Computed values

When Sb at the W position in WO3 (P21/c) is calculated with r2SCAN with HSE06 band edges (remark: this method missed its lab check on levels), the zero phonon line (electron capture at charge 0) is 2.15 eV, the relaxation energy (electron capture at charge 0) is 1.29 eV, the mean phonon energy (electron capture at charge 0) is 52 meV, the lower bound on the Huang Rhys factor (electron capture at charge 0) is 24.6, the classical barrier to nonradiative capture (electron capture at charge 0) is 0.14 eV and the emission width at 300 K (electron capture at charge 0) is 0.70 eV.
We ran PBEsol ΔSCF on r2SCAN+rVV10 geometries on a Hf atom (in H6HfN3; bonded to 3 N, and to 3 N of the surface) of the adsorbed product of the step N-HfCl(NH2)2* + NH3 → N-Hf(NH2)3* + HCl (earlier: HfCl4 binds at N-H and loses Cl as HCl, then NH3 replaces the grafted group's Cl with NH2, releasing HCl (twice)) on β-Si3N4(0001) with 6.0 NH2 and 6.0 NH per nm² (coverage 0.67 per nm²) (remark: not checked against measurements; the product may have lower forms; less sure for a transition metal in a compound) and found that its core-level Hf 4f7/2 binding-energy shift (relative to Hf bonded to 4 Cl in gaseous HfCl4) is -5.03 eV.